Computed values

* Zn$_{2}$SeCl$_{2}$ [P-3m1], fixed Zn$_{2}$SCl$_{2}$ cell: M06-SX calculated VBM–CBM gap 1.6 eV
* Au$_{3}$AgZn$_{4}$ [R-3m], shear strain of +3.38% between the [0001] and [11-20] directions: r2SCAN meta-GGA lowest zone-center optical phonon frequency (negative if imaginary) 37.05 1/cm
* B$_{7}$N$_{2}$P$_{4}$As [R3m]: PET-OMat-S (machine-learned potential) formation energy per atom -0.2 eV atom⁻¹
* BeCd2ZnTe4 [R3m]: DFT (PBEsol) hole effective mass (harmonic mean over directions) 0.220 m0, Voigt–Reuss–Hill shear modulus 18.77 GPa, E$_{Hill}$ 49.57 GPa, single-crystal elastic constant C11 70.61 GPa, single-crystal elastic constant C12 30.92 GPa